First-principles data

formula & space group & theory & lattice constant a [Å] & cell length c [Å] & density [g cm⁻³] & mean nearest-neighbour distance [Å] & shortest interatomic distance [Å] \\
\hline
AlCu$_4$Sc$_5$ & P4/mmm & DFT-r2SCAN & 3.251 & 16.52 & 4.814 & 2.808 & 2.779 \\